La2AuZnSi2(11-20) (P-6m2), thickness t = 10.6 Å
functional: LDA (VWN)
remark: doubtful: it includes the strain energy of another functional's geometry
surface energy γ: 1.43 J m-2

Be3ZnS2Se2 (Cmm2), neutral Se-on-Be antisite (site 2 of 2), 32-atom cell
functional: DD-r²SCANH
computed maximum bandgap in the neighbourhood of the Fermi energy: 2.470 eV
computed electronic gap between occupied and empty levels: 2.470 eV

2H-tin disulfide (P-3m1), Li(Sn) defect, on 1 of 9 sublattice sites
functional: r²SCAN+D3(BJ)
remark: doubtful: the moment doesn't fit the electron count, so bands are partly filled on this k-mesh
total spin magnetic moment of the cell: 1.551 μ_B
largest on-site spin moment: 0.207 μ_B

Sr3In4Ge2(110) (C2/m), thickness t = 12.9 Å
functional: DFT-HSE06
workfunction: 3.53 eV